compound, symmetry, case, functional, remark, density of states within about 0.2 eV of the Fermi level [states/eV per atom]
ordered Mg0.8Zn0.2Ag(110), "P4/mmm, No. 123", slab thickness = 9.2 Å, vdW-DF-cx, doubtful, 0.353